palladium selenide Pd<sub>2</sub>Se<sub>3</sub> [C2/m] | hybrid DFT (HSE06) | calculated energy band gap 0.00 eV
Y4Hf3O12 [P-1] | hybrid DFT (HSE06) | calculated energy band gap 6.12 eV
Cs3Rb3MgCl8 [R-3m] | hybrid DFT (HSE06) | calculated energy band gap 5.66 eV
AgS2O6F2 [P21/c] | hybrid DFT (HSE06) | calculated energy band gap 1.99 eV
CrGeTe<sub>3</sub> [Cmc2<sub>1</sub>] | r2SCAN+rVV10 | calculated energy band gap 0.00 eV [experiment: CrGeTe3 (phase not stated): band gap = 0.86 eV (77 K, at surface of bulk sample, scanning tunnelling spectroscopy)]
CaFeBN [P4/nmm] | hybrid DFT (HSE06) | calculated energy band gap 0.00 eV
YbPdTl [P-62m] | DFT (r2SCAN) | calculated energy band gap 0.00 eV
cesium sodium plutonium fluoride CsNaPuF<sub>6</sub> [P-31c] | r2SCAN+U | calculated energy band gap 2.27 eV
HgBF<sub>4</sub> [C2/m] | hybrid DFT (HSE06) | calculated energy band gap 4.15 eV
manganotantalite (MnTa<sub>2</sub>O<sub>6</sub>) | hybrid DFT (HSE06) | calculated energy band gap 4.14 eV
PtSeCl [P4<sub>2</sub>/mmc] | hybrid DFT (HSE06) | calculated energy band gap 0.00 eV
Am<sub>2</sub>ON [R-3m] | DFT (r2SCAN) | calculated energy band gap 0.00 eV
platinum zinc germanide Pt<sub>6</sub>Zn<sub>5</sub>Ge [Immm] | DFT (r2SCAN) | calculated energy band gap 0.00 eV
PaVO4F [C2/m] | hybrid DFT (HSE06) | calculated energy band gap 2.48 eV
cesium thallium tin chloride CsTlSnCl<sub>6</sub> [P312] | hybrid DFT (HSE06) | calculated energy band gap 3.70 eV
C16H16N4O6S2 [P-1] | hybrid DFT (HSE06) | calculated energy band gap 3.75 eV